L21 YAg2In
functional: r2SCAN
crystallographic density Dx: 8.29 g/cm³
signed distance to the hull of all other phases (positive above): -25 meV atom⁻¹
cohesive energy: 3.47 eV atom⁻¹
DOS at the Fermi level: 0.34 per eV per atom

rock-salt BaTe
functional: G0W0@r2SCAN
theoretical Eg (G0W0): 3.02 eV

SbB3N3F3 (P21)
functional: r2SCAN+rVV10
formation enthalpy: -1.82 eV atom⁻¹

HfPt5Al2 (I4/mmm)
functional: r2SCAN
magnetization M: 0.00 μ_B/atom

Cr2Be3Si (P4332), (110) slab
functional: r2SCAN
electron work function: 4.85 eV

TaMoO4 (P-421m)
functional: HSE06
maximum local magnetic moment: 1.56 μB
net magnetization: 0.00 T

MnSiO3 (P21/c)
functional: r2SCAN+U
magnetization M: 0.00 μ_B/atom

CaGa2Se4 (C2/m)
functional: G0W0@r2SCAN (with r2SCAN's spin-orbit coupling added)
theoretical G0W0+SOC direct band gap: 2.67 eV
lowest direct bandgap relative to the fundamental bandgap (one-shot GW with spin-orbit interaction): 0.00 eV